Formula; System; Theory; Remark; Energy measured from that of the polar configuration [meV per 5-atom cell]
single-layer α-In₂Se₃; in a form with sixfold metals and the middle anion moved towards a lower metal, on its own relaxed lattice; GGA-PBEsol; not checked against measurements; -23.36
an α-In2Se3-type monolayer of Ga2Se3; in a form with sixfold metals and the middle anion moved towards a lower metal, on its own relaxed lattice; r²SCAN+rVV10; not checked against measurements; 0.64
α-In₂Se₃-like monolayer In₂S₃; at -1% biaxial strain, in a form with sixfold metals and the middle anion moved along a lattice vector, on the polar form's lattice; GGA-PBEsol; not checked against measurements; -56.02